First-principles data

Q: What does r2SCAN meta-GGA give for Pr10Si6O20(CN2)N4 (P-1)?
A: The mass per unit volume is 5.60 g/cm3 and the E$_{compound}$ − E$_{competing}$ phases is 32 meV atom⁻¹.

Task: estimate the r2SCAN meta-GGA result for monoclinic Ag$_{3}$BCl$_{6}$ (C2/m).
Answer: mass per unit volume 3.69 g/cm3, E$_{compound}$ − E$_{competing}$ phases 28 meV atom⁻¹ and cohesion energy 3.06 eV/atom